| compound | functional | remark | ΔG of adsorption at 200 °C and a pressure of 10 Pa, harmonic adsorbate model [eV] | ΔG of adsorption at 300 °C and a pressure of 10 Pa, harmonic adsorbate model [eV] | ΔG of adsorption at 400 °C and a pressure of 10 Pa, harmonic adsorbate model [eV] |
|---|---|---|---|---|---|
| CH2CHCHCCH2/Mo(111) | r²SCAN+rVV10//rev-vdW-DF2 | the same calculation in rev-vdW-DF2 missed its lab check on binding energies | -2.71 | -2.41 | -2.11 |